Task: estimate the r2SCAN result for Sr3ZrHf2O9 (P4/mmm) (-2.25% biaxial strain in the (110) plane, other dimensions held).
Answer: strain energy per atom 20.20 meV/atom and half-trace of the in-plane stress tensor (compression negative) -10.54 GPa

Task: estimate the LDA result for GeY2Sb2Te7 (P3m1).
Answer: orientationally averaged effective hole mass (harmonic average) 0.345 mₑ